At the DFT-LDA level, antiperovskite Mn3GaC in Pm-3m shows a net magnetic moment μ of 0.72 μ_B/atom. In the lab, it shows a saturation moment per atom of 0.852 μB (cubic perovskite, ferromagnetic cubic phase).
According to DFT (r2SCAN), Co2NiMnY2 in Pmma (1/1 SL) has a net magnetic moment μ of 0.80 μ_B/atom.
At the DFT (PBE) level, FeScBi2O6 in R3 (2/2 SL) shows a net magnetic moment μ of 0.50 μ_B/atom.
According to DFT (PBE), CuNi2Co in P3m1 has a net magnetic moment μ of 0.70 μ_B/atom.
At the RPBE level, NiFeSeTe in P3m1 (3/3 SL) shows a net magnetic moment μ of 0.57 μ_B/atom.
At the DFT (PBE) level, PtFeNi6 in R-3m (2/2 SL) shows a net magnetic moment μ of 0.86 μ_B/atom.
At the PBE+U level, Mn2SrBaO6 in P-6m2 (1/1 SL) shows a net magnetic moment μ of 0.60 μ_B/atom.
At the rev-vdW-DF2 level, a nanosheet of CoI2 (double layer, interlayer rotation 180°, I–I eclipsed across the interface) shows a net magnetic moment μ of 0.33 μ_B/atom.